First-principles data

formula	space group	method	result	measured
ZrTi₄N	No. 15	r²SCAN	plasma frequency 1.71 eV; rms Fermi velocity 1.76 ×10⁵ m/s; resistivity times mean free path 33.0 ×10⁻¹⁶ Ω m²; lowest plasma frequency 1.44 eV; highest plasma frequency 2.12 eV; resistivity times mean free path along best axis 23.9 ×10⁻¹⁶ Ω m²	-
argentojarosite (AgFe₃(SO₄)₂(OH)₆)	-	r2SCAN+U shifted to the HSE06 gap	refractive index at long wavelengths 1.80; electronic permittivity 3.24; refractive index at 589 nm 1.85; birefringence at long wavelengths 0.041; birefringence at 589 nm 0.051; Abbe number 22	refractive index = 1.8895 (argentojarosite, at 589 nm)
In₁₀GaSn₄	No. 87	r²SCAN	interband ε2 (3 eV) 11; interband ε2 (5 eV) 2.1	-
Cs₅NaCl₆	No. 12	r2SCAN+SOC	valence spin splitting 0.00 meV; valence spin splitting coefficient α 0.00 eV Å; conduction spin splitting 0.00 meV; conduction spin splitting coefficient α 0.00 eV Å	-
Ba₆BiSb₂P	No. 14	r2SCAN+rVV10	mean Bader charge (Ba) 1.27 e; mean Bader charge (Bi) -1.83 e; mean Bader charge (Sb) -1.92 e; mean Bader charge (P) -1.94 e	-
LaScTaIr₂	No. 119	r²SCAN	volume 21 Å³/atom	-
BaBi2Te4	Cmcm	r2SCAN+rVV10	hole mass (along a) 1.2 m_e; hole mass (along b) 1.5 m_e; hole mass (along c) 1.8 m_e	-
AlSbO3	P212121	r2SCAN+rVV10	quadrupole coupling size (Sb) 570 MHz; highest NQR line (Sb) 162 MHz	-